TlPb in R-3m, no. 166, Ga atom occupying a Tl lattice site, 6.25% Ga doping / PBE / DOS within ~0.4 eV of E$_F$: 0.385 states/eV per atom
HfSeTe, Cl atom occupying a Te lattice site in a sheet, 8.33% Cl doping / PBE (remark: doubtful) / DOS within ~0.4 eV of E$_F$: 0.209 states/eV per atom
Ni$_3$Cu$_2$Ag$_3$Sn$_4$ in P2/m, no. 10 / BLYP (remark: doubtful: it relaxed to a cell whose proportions differ from the given one's by over 8%) / DOS within ~0.4 eV of E$_F$: 0.467 states/eV per atom
ZrMoS$_4$ in P-6m2, no. 187 / GFN1-xTB (tight binding) / DOS within ~0.4 eV of E$_F$: 0.203 states/eV per atom
ordered Ta$_{0.25}$Nb$_{0.75}$As$_{0.5}$P$_{0.5}$ in Pmm2, no. 25, S atom occupying a P lattice site (next to 6 Nb), 12.5% S doping / r²SCAN / DOS within ~0.4 eV of E$_F$: 0.253 states/eV per atom
TiNi2Al3 in P-3m1, neutral Al-on-Ni antisite, 24-atom cell / PBE / DOS within ~0.4 eV of E$_F$: 0.693 states/eV per atom
LaIn$_2$Ga$_4$ in Cmm2, no. 35 / PBEsol (remark: doubtful) / DOS within ~0.4 eV of E$_F$: 0.236 states/eV per atom
ordered Ge$_{1.5}$Si$_{1.5}$C in R3m, no. 160, Sb atom occupying a Si lattice site (next to 3 C and 1 Si), 1 of 12 replaced / LDA / DOS within ~0.4 eV of E$_F$: 0.151 states/eV per atom
fluorite-type CoSi2 in Fm-3m / RPBE / DOS within ~0.4 eV of E$_F$: 0.350 states/eV per atom
CsO$_2$ in I4/mmm, no. 139, neutral interstitial C, 24-atom simulation cell, -2% equibiaxial strain parallel to (001) / r²SCAN / DOS within ~0.4 eV of E$_F$: 0.815 states/eV per atom
ordered W$_{0.25}$Mo$_{0.75}$Se$_{0.5}$Te$_{1.5}$, neutral antisite W on the Te sublattice (site 5 of 6) in a sheet, periodic cell with 24 atoms / vdW-DF-C09 / DOS within ~0.4 eV of E$_F$: 0.328 states/eV per atom
Si$_3$CGe$_2$ in P3m1, no. 156, neutral C vacancy, periodic cell with 24 atoms / PBE / DOS within ~0.4 eV of E$_F$: 0.201 states/eV per atom
WTiSe$_4$ in P-6m2, no. 187, Sc atom occupying a W lattice site, 1 of 4 replaced / rev-vdW-DF2 / DOS within ~0.4 eV of E$_F$: 0.525 states/eV per atom
Bi$_3$Fe$_3$S$_8$ in R-3m, no. 166 / r²SCAN / DOS within ~0.4 eV of E$_F$: 0.438 states/eV per atom / spin polarization P close to the Fermi level: -87.31 % / max. atomic spin moment m$_s$: 3.614 Bohr magnetons
cubic double perovskite Ba$_2$NaOsO$_6$, neutral interstitial H, periodic cell with 30 atoms / PBE (remark: doubtful) / DOS within ~0.4 eV of E$_F$: 0.403 states/eV per atom / spin polarization P close to the Fermi level: 60.57 % / net spin magnetisation per cell: 3.809 Bohr magnetons
HfWN$_2$ in P3, no. 143, neutral Hf vacancy (3-fold site), periodic cell with 36 atoms / PBE / DOS within ~0.4 eV of E$_F$: 0.243 states/eV per atom